Within DFT-PBEsol, HfZr3N4 [R-3m] (-2.25% uniaxial strain along [0001]) is found to have a mean transverse strain of 0.698 %.